| Formula | Symmetry | Case | Method | Remark | Result |
|---|---|---|---|---|---|
| TaO | Fm-3m | lattice parameters set to TaC values | PBEsol | without LO-TO splitting | highest zone-center phonon frequency 162 cm-1 |
| BaSr3S4 | Cmmm | - | optB88-vdW | - | calculated smallest direct gap 2.592 eV |
| Cd6SeTe5 | P-4m2 | - | r2SCAN | without LO-TO splitting | highest zone-center phonon frequency 171 cm-1 |
| SnZrBr6 | R-3 | - | r2SCAN | - | mean electron effective mass 0.57 m_e |